Calculated properties

BaSrO₂ (space group R-3m, No. 166)
functional: DD-r²SCANH with spin-orbit coupling
calculated bandgap energy: 5.1 eV

RbZr₂Ir₃Pt₂Al₂As₂ (space group P-3m1, No. 164)
functional: r²SCAN
average volume per atom: 19 Å^3/atom